First-principles data

According to HSE06 + Boltzmann transport with a constant mean free path, Y4PtGa12 in Im-3m (r2SCAN structure) (remark: not checked against measurements) has a three-axis-averaged transverse orbital Δρ/ρ(0) at Bℓ = 100 T nm (ℓ the mean free path) of 8.8 %, a three-axis-averaged transverse orbital Δρ/ρ(0) at Bℓ = 1000 T nm (ℓ the mean free path) of 220 %, a longitudinal orbital magnetoresistance Δρ/ρ at Bℓ = 100 T nm, averaged over three axes of 5.4 % and a longitudinal orbital magnetoresistance Δρ/ρ at Bℓ = 1000 T nm, averaged over three axes of 34 %. At the B2GP-PLYP-D3(BJ)//ωB97X-D3(BJ) level, the gas-phase dissociation MgH(NHMe) → Mg(NHMe) + H (remark: not checked against measurements) shows a bond strength (BDE, 0 K) of 2.86 eV.